DFT results

PET-MAD-S 1.6 (machine-learned potential) gives FrKGaAgCl6 in F-43m a lowest Γ-point phonon frequency excluding acoustic modes (imaginary reported as negative) of 22.58 cm^-1. HSEsol+SOC predicts that AuCuGaAl in F-43m has a lowest Γ-point phonon frequency excluding acoustic modes (imaginary reported as negative) of 73.56 cm^-1. PET-OMat-S (machine-learned potential) predicts that Fe2PtPdNi2 in P4/mmm has a lowest Γ-point phonon frequency excluding acoustic modes (imaginary reported as negative) of 73.25 cm^-1. DFT (LDA) gives SnHgSe2 in I-42d a lowest Γ-point phonon frequency excluding acoustic modes (imaginary reported as negative) of -26.48 cm^-1. DFT-PBEsol predicts that BaCd2 in P6/mmm has a lowest Γ-point phonon frequency excluding acoustic modes (imaginary reported as negative) of 74.08 cm^-1. DFT-PBEsol gives Y3Co3In in Cmcm a lowest Γ-point phonon frequency excluding acoustic modes (imaginary reported as negative) of 44.78 cm^-1. PET-OMat-S (machine-learned potential) predicts that Co3AgAl3 in I4mm has a lowest Γ-point phonon frequency excluding acoustic modes (imaginary reported as negative) of 45.82 cm^-1. hybrid DFT (HSE06) gives Ga2B2NAs3 in Amm2 a lowest Γ-point phonon frequency excluding acoustic modes (imaginary reported as negative) of -565.4 cm^-1. MACE-MPA-0 (machine-learned potential) gives Sr2TaO4 in I4/mmm a lowest Γ-point phonon frequency excluding acoustic modes (imaginary reported as negative) of 73.74 cm^-1. DFT-PBEsol predicts that SrBa2YTe4 in P2/m has a lowest Γ-point phonon frequency excluding acoustic modes (imaginary reported as negative) of 48.79 cm^-1. HSE12 predicts that Cu2Ga2Sn in P-3m1 has a lowest Γ-point phonon frequency excluding acoustic modes (imaginary reported as negative) of 58.99 cm^-1. DFT-PBEsol predicts that Nb2W3Mo4 in P-3m1 has a lowest Γ-point phonon frequency excluding acoustic modes (imaginary reported as negative) of 118.2 cm^-1. DFT-PBEsol gives FeRhPdGa in F-43m a lowest Γ-point phonon frequency excluding acoustic modes (imaginary reported as negative) of 120.1 cm^-1. EAM (force field) gives PtAu2Cu4 in Cmmm (remark: doubtful: it relaxed to a cell whose proportions differ from the given one's by over 8%) a lowest Γ-point phonon frequency excluding acoustic modes (imaginary reported as negative) of -33.95 cm^-1. SevenNet-l3i5 (machine-learned potential) gives SrNiAgSi in R3m a lowest Γ-point phonon frequency excluding acoustic modes (imaginary reported as negative) of 88.93 cm^-1. DFT (r2SCAN) predicts that Li2UO4 in Cmmm has a lowest Γ-point phonon frequency excluding acoustic modes (imaginary reported as negative) of -110.4 cm^-1, an average ε_∞ of 3.618 and a zero-frequency electronic refractive index (directional average) of 1.902. DFT (r2SCAN) gives InAl11O17 in P6_3/mmc (+1% biaxial strain in the (10-10) plane) a lowest Γ-point phonon frequency excluding acoustic modes (imaginary reported as negative) of 38.03 cm^-1, an average ε_∞ of 3.068 and a zero-frequency electronic refractive index (directional average) of 1.752. hybrid DFT (HSE06) predicts that Ta4MgC2As in P-6m2 has a lowest Γ-point phonon frequency excluding acoustic modes (imaginary reported as negative) of 69.60 cm^-1. PET-OMat-S (machine-learned potential) predicts that Co4Pt5Cd in P4/mmm has a lowest Γ-point phonon frequency excluding acoustic modes (imaginary reported as negative) of 35.80 cm^-1. MACE-MPA-0+D3(BJ) (machine-learned potential) gives naphthalene (C10H8) (at 1 GPa) (remark: doubtful: it relaxed to a cell whose proportions differ from the given one's by over 8%) a lowest Γ-point phonon frequency excluding acoustic modes (imaginary reported as negative) of 53.78 cm^-1. DFT (r2SCAN) gives Fe7Si2O12 in C2/c a lowest Γ-point phonon frequency excluding acoustic modes (imaginary reported as negative) of -53.08 cm^-1. MACE-MPA-0 (machine-learned potential) predicts that BaZnGa2 in Cmcm has a lowest Γ-point phonon frequency excluding acoustic modes (imaginary reported as negative) of 54.14 cm^-1. DFT-PBEsol predicts that TaMoN2 in P-6m2 has a lowest Γ-point phonon frequency excluding acoustic modes (imaginary reported as negative) of 157.0 cm^-1. rVV10 gives CS2 in P4_2/mnm (at 1.5 GPa) a lowest Γ-point phonon frequency excluding acoustic modes (imaginary reported as negative) of 75.23 cm^-1. DFT-PBEsol gives VRuCu2 in P4/mmm a lowest Γ-point phonon frequency excluding acoustic modes (imaginary reported as negative) of 165.2 cm^-1. PET-OMat-S (machine-learned potential) predicts that CoCu2 in P-3m1 has a lowest Γ-point phonon frequency excluding acoustic modes (imaginary reported as negative) of 101.3 cm^-1. MACE-MPA-0 (machine-learned potential) predicts that NiCo2Ir2ZnGa2 in P4mm has a lowest Γ-point phonon frequency excluding acoustic modes (imaginary reported as negative) of 51.12 cm^-1. MACE-MPA-0 (machine-learned potential) predicts that CuSbS in Pmn2_1 has a lowest Γ-point phonon frequency excluding acoustic modes (imaginary reported as negative) of 54.64 cm^-1. HSE06+D3(BJ) gives C4F12O5Sb2 in C2/c (at 4 GPa) a lowest Γ-point phonon frequency excluding acoustic modes (imaginary reported as negative) of 38.61 cm^-1. MACE-MPA-0 (machine-learned potential) predicts that Lu4BiSbS4 in P4/mmm (remark: doubtful: it relaxed to a cell whose proportions differ from the given one's by over 8%) has a lowest Γ-point phonon frequency excluding acoustic modes (imaginary reported as negative) of -58.90 cm^-1. PET-OMat-S (machine-learned potential) predicts that FePt2Mn in Pmmm (remark: not the ground state) has a lowest Γ-point phonon frequency excluding acoustic modes (imaginary reported as negative) of 94.84 cm^-1. DFT-PBEsol gives Ta6WMo5 in Immm a lowest Γ-point phonon frequency excluding acoustic modes (imaginary reported as negative) of 116.2 cm^-1.